Crystal, System, Method, Remark, Result
(101) surface of α-cristobalite SiO2 with 4.9 Q³ silanols per nm², "reaction O-GeCl3* + NH3 → O-GeCl2(NH2)* + HCl (co-reactant's ligand exchange; following O-H* + GeCl4 → O-GeCl3* + HCl; the grafted Ge is bonded to one O of the surface), 1.63 nm² supercell", HSE06-D3(BJ)//r²SCAN+rVV10, not checked against measurements, reactant Ead (negative for exothermic adsorption) -0.83 eV; reaction energy from separated reactants to separated products 0.19 eV; E(adsorbed products before desorption) − E(separated reactants) -0.29 eV; E_des of the gas-phase product 0.48 eV
H/Si(110) at a coverage of one H on every top-layer Si atom, "etch step (*Si)(*SiH)2Si• + CH2F2(g) → (*Si)(*SiH)2SiF + CH2F(g) (the dangling bond taking F from CH2F2), 1.25 nm² surface cell", HSE06-D3(BJ)//r²SCAN+rVV10, not checked against measurements, initial-state adsorption energy Ead (negative for binding) -0.13 eV; reaction energy from separated reactants to separated products -0.47 eV; ΔE_rxn from isolated reactants to adsorbed products (before desorption) -0.58 eV; desorption energy E_des of the volatile product 0.12 eV
H/Ge(111) at a coverage of one H on every top-layer Ge atom, "etch step (*Ge)Si(OH)3 + HCl(g) → *GeH + SiCl(OH)3(g) (HCl breaking the last Si-Ge back bond), 1.25 nm² surface cell", HSE06-D3(BJ)//r²SCAN+rVV10 with a ωB97M-V cluster correction, not checked against measurements, initial-state adsorption energy Ead (negative for binding) -0.35 eV; reaction energy from separated reactants to separated products -0.56 eV; ΔE_rxn from isolated reactants to adsorbed products (before desorption) -0.90 eV; desorption energy E_des of the volatile product 0.34 eV
β-Si3N4(0001) with respective NH2 and NH surface densities of 6.0 and 6.0 nm⁻², "reaction Ga-N-H* + AlCl3 → Ga-N-AlCl2* + HCl (next cycle's ligand exchange; following N-H* + GaMe3 → N-GaMe2* + CH4 and then N-GaMe2* + NH3 → N-GaMe(NH2)* + CH4 and then N-GaMe(NH2)* + NH3 → N-Ga(NH2)2* + CH4; the grafted Ga is bonded to one N and one NH2 of the surface), 1.50 nm² supercell", r²SCAN+rVV10, not checked against measurements, reactant Ead (negative for exothermic adsorption) -2.86 eV; ΔE from infinitely separated reactants to infinitely separated products for the best of the sites tested -0.99 eV